Simulation summary

Crystal & Case & Method & Remark & Result \\
\hline
c-Si & Re(Si) center, total magnetization (μB): 2 for q = +1, 1 for q = 0 & HISS + one-dimensional multiphonon theory with HSE06 coupling & other routes probably dominate; such values missed their lab check badly, and real capture can be far faster & direct multiphonon-emission cross section for valence-band hole capture at 300 K, q = 0 1.4e-21 cm² \\
β-Si3N4 & Vac(N)-Ge(Si), on N bonded to 3 Si at 1.73 Å on average, magnetization 1 μB per cell at charge 0 and 0 μB per cell at charge -1, not the lowest-energy form at charge -1 & HSE06 + one-dimensional multiphonon theory & depends on where the coupling is taken; such values missed their lab check badly, and real capture can be far faster & electron-capture cross section of the 0 charge state at 300 K, direct multiphonon process 1.3e-21 cm²; electron-capture cross section of the 0 charge state at 150 K, direct multiphonon process 3.8e-22 cm²; electron-capture cross section of the 0 charge state at 450 K, direct multiphonon process 5.7e-21 cm²; electron capture coefficient C_n at 300 K by direct multiphonon capture, initial charge state 0 1.8e-14 cm³/s; E_a of the electron capture cross section around 300 K, defect initially in charge state 0 0.08 eV \\